Q: What does rev-vdW-DF2 give for the band of the O-H stretch of weakly hydrogen-bonded OH bonded to Si (the lower in wavenumber of 2 such; one mode per cell) at the reacting site after the step O-Ru(C5H5)* + HCOOH → O-Ru(O2CH)* + CpH (earlier: RuCp2 binds at O-H and loses Cp as CpH) on hydroxylated (101) face of α-cristobalite SiO<sub>2</sub> with 4.9 OH nm⁻² present as single silanols (cell area 1.6 nm²) (remark: the product may have lower forms)?
A: The mean bond length ⟨r⟩ of the stretching bonds is 0.981 Å.